First-principles data

Within HSE06, orthorhombic As2PSi3 (Amm2, orthorhombic) is found to have a computed least direct gap of 2.08 eV.